Calculated properties

gaseous AsO2F, name: fluorodioxoarsenic by binary-encounter-Bethe (BEB) theory on Hartree-Fock orbitals with an ωB97M-V threshold (remark: not checked against measurements) -> total electron ionization cross section at 200 eV 5.30 Å², total electron ionization cross section at 500 eV 3.39 Å², total electron ionization cross section at 1000 eV 2.13 Å²
gaseous SeO2F2, name: difluorodioxoselenium by binary-encounter-Bethe (BEB) theory on Hartree-Fock orbitals with an ωB97M-V threshold (remark: not checked against measurements) -> total electron ionization cross section at 200 eV 6.08 Å², total electron ionization cross section at 500 eV 3.99 Å², total electron ionization cross section at 1000 eV 2.53 Å²
gaseous TaF2Cl3, name: trichlorodifluorotantalum by binary-encounter-Bethe (BEB) theory on Hartree-Fock orbitals with an ωB97M-V threshold (remark: not checked against measurements; Hartree-Fock's electronic state may differ from DFT's) -> total electron ionization cross section at 200 eV 11.0 Å², total electron ionization cross section at 500 eV 6.69 Å², total electron ionization cross section at 1000 eV 4.13 Å²
gaseous PbCl4, name: lead tetrachloride by binary-encounter-Bethe (BEB) theory on Hartree-Fock orbitals with an ωB97M-V threshold (remark: not checked against measurements; too low, as an outer core shell is left out) -> total electron ionization cross section at 200 eV 11.2 Å², total electron ionization cross section at 500 eV 6.37 Å², total electron ionization cross section at 1000 eV 3.81 Å²
gaseous ZnHF, name: fluorohydridozinc by binary-encounter-Bethe (BEB) theory on Hartree-Fock orbitals with an ωB97M-V threshold (remark: not checked against measurements) -> total electron ionization cross section at 200 eV 3.74 Å², total electron ionization cross section at 500 eV 2.62 Å², total electron ionization cross section at 1000 eV 1.74 Å²
gaseous BH3(CO), name: carbonyltrihydridoboron by binary-encounter-Bethe (BEB) theory on Hartree-Fock orbitals with an ωB97M-V threshold (remark: not checked against measurements) -> total electron ionization cross section at 200 eV 4.46 Å², total electron ionization cross section at 500 eV 2.66 Å², total electron ionization cross section at 1000 eV 1.63 Å²
gaseous BO2, name: boron dioxide by binary-encounter-Bethe (BEB) theory on Hartree-Fock orbitals with an ωB97M-V threshold (remark: not checked against measurements) -> total electron ionization cross section at 200 eV 3.28 Å², total electron ionization cross section at 500 eV 2.10 Å², total electron ionization cross section at 1000 eV 1.32 Å²
gaseous MnO3, name: manganese trioxide by binary-encounter-Bethe (BEB) theory on Hartree-Fock orbitals with an ωB97M-V threshold (remark: not checked against measurements; its ionization threshold is unsure; Hartree-Fock's electronic state may differ from DFT's) -> total electron ionization cross section at 200 eV 5.56 Å², total electron ionization cross section at 500 eV 3.72 Å², total electron ionization cross section at 1000 eV 2.39 Å²
gaseous BrF4, name: bromine tetrafluoride by binary-encounter-Bethe (BEB) theory on Hartree-Fock orbitals with an ωB97M-V threshold (remark: not checked against measurements) -> total electron ionization cross section at 200 eV 6.24 Å², total electron ionization cross section at 500 eV 4.17 Å², total electron ionization cross section at 1000 eV 2.67 Å²
gaseous XeF2, name: xenon difluoride by binary-encounter-Bethe (BEB) theory on Hartree-Fock orbitals with an ωB97M-V threshold (remark: not checked against measurements) -> total electron ionization cross section at 200 eV 5.26 Å², total electron ionization cross section at 500 eV 3.31 Å², total electron ionization cross section at 1000 eV 2.07 Å²
gaseous TaF4(OH), name: tetrafluoro(hydroxo)tantalum by binary-encounter-Bethe (BEB) theory on Hartree-Fock orbitals with an ωB97M-V threshold (remark: not checked against measurements; Hartree-Fock's electronic state may differ from DFT's) -> total electron ionization cross section at 200 eV 7.85 Å², total electron ionization cross section at 500 eV 5.27 Å², total electron ionization cross section at 1000 eV 3.38 Å²
gaseous SnF3(OH), name: trifluoro(hydroxo)tin by binary-encounter-Bethe (BEB) theory on Hartree-Fock orbitals with an ωB97M-V threshold (remark: not checked against measurements) -> total electron ionization cross section at 200 eV 6.43 Å², total electron ionization cross section at 500 eV 4.22 Å², total electron ionization cross section at 1000 eV 2.68 Å²